{"formula": "MgAg3Zn4", "sg": "Immm", "case": "(011) surface, ending in half a plane of Zn over Zn and Ag and, on the other side, ending in half a plane of Zn over Ag", "xc": "DFT (r2SCAN)", "surface energy averaged over both terminations [J/m²]": 1.06, "directionally averaged mean tensile surface stress f [N/m]": 0.9}
{"formula": "Hf3Cu4Si2", "sg": "P-62m", "case": "(10-10) surface, ending in Cu over Si and, on the other side, ending in HfCu2 over Cu", "xc": "DFT (r2SCAN)", "surface energy averaged over both terminations [J/m²]": 2.28, "directionally averaged mean tensile surface stress f [N/m]": 1.7}
{"formula": "ordered Cd0.5Zn0.5Te (11-1) surface", "sg": "Cm", "case": "outermost layer CdZnTe2, subsurface CdZnTe2", "xc": "r2SCAN+rVV10", "surface energy averaged over both terminations [J/m²]": 0.35, "directionally averaged mean tensile surface stress f [N/m]": 0.3}
{"formula": "Heusler SnZrPd2 (111) surface", "case": "outermost layer Sn, subsurface Pd and, on the other side, outermost layer Pd, subsurface Zr", "xc": "DFT (r2SCAN)", "surface energy averaged over both terminations [J/m²]": 1.49, "directionally averaged mean tensile surface stress f [N/m]": 1.1}
{"formula": "CdCu2GeTeSe3 (20-1) surface", "sg": "Cm", "case": "outermost layer Se, subsurface 2 Cu and, on the other side, outermost layer Ge, subsurface CdSe2", "xc": "r2SCAN+rVV10", "surface energy averaged over both terminations [J/m²]": 0.58, "directionally averaged mean tensile surface stress f [N/m]": 1.0}
{"formula": "TiBaSeS2 (021) surface", "sg": "C2221", "case": "outermost layer S, subsurface Ti and, on the other side, outermost layer S, subsurface BaSe", "xc": "DFT (r2SCAN)", "surface energy averaged over both terminations [J/m²]": 0.42, "directionally averaged mean tensile surface stress f [N/m]": 0.8}
{"formula": "Mn2TiV3P6O24 (10-11) surface", "sg": "R3", "case": "outermost layer V, subsurface O and O and, on the other side, outermost layer O, subsurface O and PO", "xc": "DFT (r2SCAN)", "surface energy averaged over both terminations [J/m²]": 1.27, "directionally averaged mean tensile surface stress f [N/m]": 0.2}
{"formula": "Ni5InP", "sg": "P4/mmm", "case": "(101) surface, ending in Ni over Ni and InP and, on the other side, ending in Ni over Ni and Ni", "xc": "DFT (r2SCAN)", "surface energy averaged over both terminations [J/m²]": 1.92, "directionally averaged mean tensile surface stress f [N/m]": 0.3}
{"formula": "Al3Cu2FeZr2Hf (011) surface", "sg": "Amm2", "case": "outermost layer Zr, subsurface Cu and, on the other side, outermost layer Hf, subsurface Cu", "xc": "DFT (r2SCAN)", "surface energy averaged over both terminations [J/m²]": 2.01, "directionally averaged mean tensile surface stress f [N/m]": 1.2}
{"formula": "AgCuIn2Te4", "sg": "I-4", "case": "(001) surface, ending in half a plane of Te over CuIn and, on the other side, ending in half a plane of Te over AgIn", "xc": "r2SCAN+rVV10", "surface energy averaged over both terminations [J/m²]": 0.59, "directionally averaged mean tensile surface stress f [N/m]": 0.6}
{"formula": "Ti2Sc2SbAs (001) surface", "sg": "I4mm", "case": "outermost layer Sc, subsurface Sb and, on the other side, outermost layer Sc, subsurface As", "xc": "DFT (r2SCAN)", "surface energy averaged over both terminations [J/m²]": 1.06, "directionally averaged mean tensile surface stress f [N/m]": -0.6}
{"formula": "huntite-type TbFe3B4O12 (11-23) surface", "case": "outermost layer O, subsurface 2 O and, on the other side, outermost layer O, subsurface 3 O", "xc": "r2SCAN+U", "surface energy averaged over both terminations [J/m²]": 1.04, "height of occupied surface states above the valence-band maximum (VBM) [eV]": 0.74, "surface LUMO depth below the bulk conduction band minimum [eV]": 0.53, "directionally averaged mean tensile surface stress f [N/m]": 1.3}
{"formula": "AlTlBr4 (001) surface", "sg": "P2/c", "case": "outermost layer half a layer of Tl, subsurface Br", "xc": "r2SCAN+rVV10", "surface energy averaged over both terminations [J/m²]": 0.18, "directionally averaged mean tensile surface stress f [N/m]": -0.2}
{"formula": "VCaO3 (11-1) surface", "sg": "C2/m", "case": "outermost layer half a layer of CaO, subsurface O", "xc": "DFT (r2SCAN)", "surface energy averaged over both terminations [J/m²]": 1.27, "directionally averaged mean tensile surface stress f [N/m]": -2.0}
{"formula": "In2AuPt (0001) surface", "sg": "P-3m1", "case": "outermost layer In, subsurface Pt and, on the other side, outermost layer Au, subsurface In", "xc": "DFT (r2SCAN)", "surface energy averaged over both terminations [J/m²]": 1.18, "directionally averaged mean tensile surface stress f [N/m]": 0.6}
{"formula": "ε-Ni3N (11-21) surface", "case": "outermost layer N, subsurface 3 Ni and, on the other side, outermost layer 3 Ni, subsurface N", "xc": "DFT (r2SCAN)", "surface energy averaged over both terminations [J/m²]": 1.73, "directionally averaged mean tensile surface stress f [N/m]": 2.3}
{"formula": "Al8Fe4Ca (101) surface", "sg": "I4/mmm", "case": "outermost layer CaFe2Al2, subsurface Al and, on the other side, outermost layer Al, subsurface Al and Fe2Al2", "xc": "DFT (r2SCAN)", "surface energy averaged over both terminations [J/m²]": 1.70, "directionally averaged mean tensile surface stress f [N/m]": 0.5}
{"formula": "Mg24Y5 (100) surface", "sg": "I-43m", "case": "outermost layer Y, subsurface 2 Mg and, on the other side, outermost layer 2 Mg, subsurface 4 Mg", "xc": "DFT (r2SCAN)", "surface energy averaged over both terminations [J/m²]": 0.89, "directionally averaged mean tensile surface stress f [N/m]": 0.4}
{"formula": "Mn3Co", "sg": "I4/mmm", "case": "(101) surface, ending in Mn over Co, Mn and Co and, on the other side, ending in Mn over Mn, Mn, Mn and Co", "xc": "DFT (r2SCAN)", "surface energy averaged over both terminations [J/m²]": 2.16, "directionally averaged mean tensile surface stress f [N/m]": 1.5}
{"formula": "ordered Hf1.5Zr0.5Ga (001) surface", "sg": "Fmm2", "case": "outermost layer Hf, subsurface 2 Ga and, on the other side, outermost layer 2 Hf, subsurface Zr", "xc": "DFT (r2SCAN)", "surface energy averaged over both terminations [J/m²]": 2.18, "directionally averaged mean tensile surface stress f [N/m]": 1.0}
{"formula": "Al3Cu3Zr2Sc (011) surface", "sg": "Amm2", "case": "outermost layer Al, subsurface Cu and Sc and, on the other side, outermost layer ZrCuAl, subsurface Al, Cu and Zr", "xc": "DFT (r2SCAN)", "surface energy averaged over both terminations [J/m²]": 2.00, "directionally averaged mean tensile surface stress f [N/m]": 1.1}
{"formula": "Cd2Sr5Sb5F (010) surface", "sg": "Cmcm", "case": "outermost layer half a layer of Sb, subsurface 2 Sr and, on the other side, outermost layer half a layer of Sb, subsurface Sr", "xc": "r2SCAN+rVV10", "surface energy averaged over both terminations [J/m²]": 0.82, "directionally averaged mean tensile surface stress f [N/m]": 0.1}
{"formula": "Ru3Mo (0001) surface", "sg": "P-6m2", "case": "outermost layer Ru, subsurface Ru and Mo and, on the other side, outermost layer Ru, subsurface Mo", "xc": "DFT (r2SCAN)", "surface energy averaged over both terminations [J/m²]": 2.44, "directionally averaged mean tensile surface stress f [N/m]": 2.1}
{"formula": "NbMnSi", "sg": "P-62m", "case": "(11-21) surface, ending in 2 Si over 2 Nb and, on the other side, ending in MnSi over Nb", "xc": "DFT (r2SCAN)", "surface energy averaged over both terminations [J/m²]": 2.23, "directionally averaged mean tensile surface stress f [N/m]": 1.4}
{"formula": "Ga3Co13 (011) surface", "sg": "Amm2", "case": "outermost layer Co3Ga, subsurface 4 Co and, on the other side, outermost layer Co2Ga2, subsurface 4 Co", "xc": "DFT (r2SCAN)", "surface energy averaged over both terminations [J/m²]": 1.97, "directionally averaged mean tensile surface stress f [N/m]": 2.2}
{"formula": "GaZn2Rh4Zr (001) surface", "sg": "P4/mmm", "case": "outermost layer ZnGa, subsurface 2 Rh and, on the other side, outermost layer 2 Rh, subsurface ZrZn", "xc": "DFT (r2SCAN)", "surface energy averaged over both terminations [J/m²]": 2.29, "directionally averaged mean tensile surface stress f [N/m]": 0.4}
{"formula": "CaNiAs", "sg": "P-6m2", "case": "(10-11) surface, ending in Ni over Ca and, on the other side, ending in As over Ca", "xc": "DFT (r2SCAN)", "surface energy averaged over both terminations [J/m²]": 1.01, "directionally averaged mean tensile surface stress f [N/m]": 0.5}
{"formula": "Nb3RuS6 (10-11) surface", "sg": "P6322", "case": "outermost layer S, subsurface Nb, S, S, Nb, S, S, Nb, S and Ru and, on the other side, outermost layer S, subsurface Nb, S, S, Nb, S and Ru", "xc": "DFT (r2SCAN)", "surface energy averaged over both terminations [J/m²]": 1.53, "directionally averaged mean tensile surface stress f [N/m]": 0.7}
{"formula": "ordered Sn0.125Ge0.875 (110) surface", "sg": "P-43m", "case": "outermost layer 4 Ge, subsurface SnGe3 and, on the other side, outermost layer SnGe3, subsurface 4 Ge", "xc": "DFT (r2SCAN)", "surface energy averaged over both terminations [J/m²]": 1.05, "directionally averaged mean tensile surface stress f [N/m]": 0.4}
{"formula": "TiAl3N4 (210) surface", "sg": "Pm-3m", "case": "outermost layer Al2N2, subsurface AlTiN2 and, on the other side, outermost layer AlTiN2, subsurface Al2N2", "xc": "DFT (r2SCAN)", "surface energy averaged over both terminations [J/m²]": 2.21, "directionally averaged mean tensile surface stress f [N/m]": 2.1}
{"formula": "TlTi2C MAX phase (10-11) surface", "case": "outermost layer Ti, subsurface C and, on the other side, outermost layer Tl, subsurface Ti and C", "xc": "DFT (r2SCAN)", "surface energy averaged over both terminations [J/m²]": 1.89, "directionally averaged mean tensile surface stress f [N/m]": 2.0}
{"formula": "cubic antiperovskite AlLa3N (111) surface", "case": "outermost layer La3Al, subsurface N and, on the other side, outermost layer N, subsurface La3Al", "xc": "r2SCAN+rVV10", "surface energy averaged over both terminations [J/m²]": 1.28, "directionally averaged mean tensile surface stress f [N/m]": 0.7}